First-principles data

orthorhombic InAl2As2Sb (space group Imm2) by PET-OMat-S+D3(BJ) (machine-learned potential) (remark: without LO-TO splitting) -> highest Γ-point phonon frequency 352 cm⁻¹
monoclinic ordered TiSi0.5Ge0.5 (space group C2/m) by PET-OMat-S (machine-learned potential) (remark: without LO-TO splitting) -> highest Γ-point phonon frequency 359 cm⁻¹
orthorhombic ordered NiGe0.5Si0.5 (space group Pmn2_1) by PBE (remark: without LO-TO splitting) -> highest Γ-point phonon frequency 379 cm⁻¹
monoclinic BiSb5Se2Te7 (space group Cm) by SevenNet-l3i5+D3(BJ) (machine-learned potential) (remark: without LO-TO splitting) -> highest Γ-point phonon frequency 174 cm⁻¹
monoclinic Ba2Bi2O2Se3 (space group C2/m) by PBEsol (remark: without LO-TO splitting) -> highest Γ-point phonon frequency 526 cm⁻¹
InGa5Se6 (space group Cm) by PET-OMat-S+D3(BJ) (machine-learned potential) (remark: without LO-TO splitting) -> highest Γ-point phonon frequency 291 cm⁻¹
tetragonal LiAg2Cd (space group P4/mmm) by PET-MAD-S 1.6 (machine-learned potential) (remark: without LO-TO splitting) -> highest Γ-point phonon frequency 338 cm⁻¹
trigonal GaAlPSb (space group P3m1) by PET-OMat-S (machine-learned potential) (remark: without LO-TO splitting) -> highest Γ-point phonon frequency 396 cm⁻¹